Simulation summary

Calculations on Pt$_{3}$Sb (Cmmm, no. 65) with DFT (r2SCAN) yield a DOS(E$_{F}$) of 0.60 per eV per atom. With DFT (r2SCAN), we obtain for ScHf$_{3}$Pt$_{2}$ (Pmc2$_{1}$, no. 26) a DOS(E$_{F}$) of 0.48 per eV per atom. Calculations on Sr$_{3}$LaAl$_{8}$ (P3m1, no. 156) with DFT (r2SCAN) yield a DOS(E$_{F}$) of 0.50 per eV per atom. Calculations on HfAuIn$_{2}$ (P4/mmm, no. 123) with DFT (r2SCAN) yield a DOS(E$_{F}$) of 0.37 per eV per atom. With DFT (r2SCAN), we obtain for CaAu$_{4}$Cd$_{2}$ (I4/mmm, no. 139) a DOS(E$_{F}$) of 0.27 per eV per atom. Calculations on SrLa$_{5}$In$_{4}$ (P4/mmm, no. 123) with DFT (r2SCAN) yield a DOS(E$_{F}$) of 0.48 per eV per atom. With r2SCAN+rVV10, we obtain for Y$_{3}$GaTe$_{2}$ (Immm, no. 71) a DOS(E$_{F}$) of 0.25 per eV per atom. With DFT (r2SCAN), we obtain for MoSi2-type Ti$_{2}$Pd (I4/mmm, no. 139) a DOS(E$_{F}$) of 0.58 per eV per atom. Calculations on Ca$_{2}$PuTe$_{3}$ (Immm, no. 71) with r2SCAN+rVV10 yield a DOS(E$_{F}$) of 0.30 per eV per atom. Calculations on Fe$_{2}$Pd$_{8}$Cu (C2/m, no. 12) with DFT (r2SCAN) yield a DOS(E$_{F}$) of 0.61 per eV per atom. With DFT (r2SCAN), we obtain for ZrPdZn (Immm, no. 71) a DOS(E$_{F}$) of 0.56 per eV per atom. Calculations on Co$_{8}$Pt$_{3}$ (C2/m, no. 12) with DFT (r2SCAN) yield a DOS(E$_{F}$) of 0.79 per eV per atom. Calculations on CsTlPuTe3 (P21/m) with r2SCAN+rVV10 yield a DOS(E$_{F}$) of 0.37 per eV per atom. Calculations on K2CrNpTe4 (P2/m) with r2SCAN+rVV10 yield a DOS(E$_{F}$) of 0.20 per eV per atom. With DFT (r2SCAN), we obtain for Sr$_{2}$NiPdAl$_{4}$ (Amm2, no. 38) a DOS(E$_{F}$) of 0.42 per eV per atom. With DFT (r2SCAN), we obtain for Sr$_{3}$Ga$_{4}$Al$_{2}$ (C2/m, no. 12) a DOS(E$_{F}$) of 0.36 per eV per atom.